Computed values

Calculations on WC-type WN with DFT (LDA) (remark: without LO-TO splitting) yield a highest phonon wavenumber at q = 0 (without LO–TO splitting) of 496 cm⁻¹. Calculations on SnSiO4 (space group I41md) (on the lattice of SnGeO4) with DFT-PBE (remark: without LO-TO splitting) yield a highest phonon wavenumber at q = 0 (without LO–TO splitting) of 736 cm⁻¹. With optB88-vdW, we obtain for ReSSe (space group P6₃mc, hexagonal) (remark: without LO-TO splitting) a highest phonon wavenumber at q = 0 (without LO–TO splitting) of 349 cm⁻¹. Calculations on SiGeO₄ (space group I4₁md, tetragonal) (+2% [001] uniaxial strain, lateral dimensions fixed) with rigid-ion Morse (force field) (remark: without LO-TO splitting) yield a highest phonon wavenumber at q = 0 (without LO–TO splitting) of 999 cm⁻¹.